Q: What does DFT-PBEsol give for Mn at the fcc Rh Σ5 (210)[001] symmetric tilt GB (one segregated atom for every 0.81 nm² of boundary) (remark: the same calculation in r2SCAN missed its lab check)?
A: The segregation energy from a substitutional site in bulk Rh (negative if bound) (most stable site) is 0.15 eV.

Q: What does DFT-PBEsol give for interfacial Co in the Rh(111)/Si3N4(0001) coincidence interface (beta polymorph of Si3N4) (one solute per 1.56 nm² of interface, lattice-matched at 25:3 surface cells with a 30° twist, mismatch strain of 2% and 2% taken up by Si3N4) (remark: not checked against measurements; an idealized interface, with no sites tried inside the Si3N4)?
A: The segregation energy from a substitutional site in bulk Rh (negative if bound) (most stable site) is -0.18 eV.